First-principles data

HBr-adsorbed Si(100) (θ = 0.8 HBr/nm², clean starting surface: p(2×2), buckled dimers), cell area 1.18 nm² by r2SCAN+rVV10 (remark: from a provisional projection) => mean ICOHP of the intact back bonds to Si before the modification (surface Si bonded to 1 Br of the added atoms) -5.75 eV, mean ICOHP of the intact back bonds to Si after the modification (surface Si bonded to 1 Br of the added atoms) -5.27 eV